Formula & Case & Method & Remark & Bond length Al-H [Å] & Shortest bond length Al-Al [Å] & Longest bond length Al-Al [Å] \\
\hline
pristine Al(111) & surface Al atom (bonded to H and 9 Al; 0.2 Å above the adsorbate-free surface's top heavy atom) beside the adsorbed product of the step NH2* → NH* + H* (earlier: NH2 is adsorbed alone), θ = 0.91 nm⁻² & r²SCAN+rVV10 & the product may have lower forms & 1.62 & 2.78 & 3.00 \\